1. Ag2Sr2PAs [P-6m2, hexagonal], at 2 GPa: r2SCAN meta-GGA (remark: without LO-TO splitting) maximum zone-center phonon frequency (no LO-TO splitting) 231 cm⁻¹
2. Mg2Pt2La [P4/mmm, tetragonal]: MACE-MPA-0 (machine-learned potential) (remark: without LO-TO splitting) maximum zone-center phonon frequency (no LO-TO splitting) 319 cm⁻¹